alpha-Ta5Si3 [I4/mcm]
functional: BEEF-vdW
D(E) averaged from about 0.4 eV below to about 0.4 eV above EF: 0.379 states/eV per atom